Calculated properties

film of Pnna BiTaO$_4$(110) on C2/c BiVO$_4$(110) | r2SCAN+rVV10 | work of separation 0.906 J/m² | shortest distance across 2.08 Å | interface dipole 0.477 eV
film of Pbam Ti$_9$Se$_2$(010) on P-3m1 TiS$_2$(0001) | r2SCAN+rVV10 (remark: this method failed a lab check: work of separation) | work of separation 1.95 J/m²